Crystal; Space group; Functional; Width of the energy range where the principal components of Re ε differ in sign [eV]; avg. Im ε_inter for λ from 800 to 2500 nm
AuCuBa2; Pmc21; r²SCAN; 0.00; 31
Nb8Pt; I4/mmm; r²SCAN; 0.00; 66
InPtRh; P63/mmc; r²SCAN; 0.00; 33
Ni7Ti; P-6m2; r²SCAN; 0.00; 55
GaAu2MgBa; I-4m2; r²SCAN; 0.00; 38
Al3Ag5; Pmm2; r²SCAN; 0.00; 46
Nb5Ta3; P4/mmm; r²SCAN; 0.00; 9.2
YAsO; Imm2; r²SCAN; 0.55; 4.8
Ga2PtLa5; Pbam; r²SCAN; 0.00; 43
Cd4Ag3; Immm; r²SCAN; 0.00; 7.2
SnZn5Sc6; Cmmm; r²SCAN; 0.00; 16
Mg11Y; I41/amd; r²SCAN; 0.00; 77
Hf4RhPd; Cmmm; r²SCAN; 0.00; 32
YMg3Cu8; R3m; r²SCAN; 0.00; 49
PbLuH; P-6m2; r²SCAN; 0.63; 2.0
Ga2AuLa3; P4/mmm; r²SCAN; 0.00; 38
CuRhBa2N; P4/mmm; r2SCAN+rVV10; 0.00; 11
Ga2In2Au; P4/mbm; r²SCAN; 0.00; 67
Al2Au2MgBa; P-3m1; r²SCAN; 0.43; 20
PtRh5Sc6; Cmmm; r²SCAN; 0.00; 32
BaIn6Sn; P4/mmm; r²SCAN; 0.00; 31
Bi2Au3Pd2; P-1; r²SCAN; 0.00; 42
Ca2RhCu3Ga4; P-4m2; r²SCAN; 0.00; 46
Ba2GeSi3; Fmmm; r²SCAN; 0.14; 30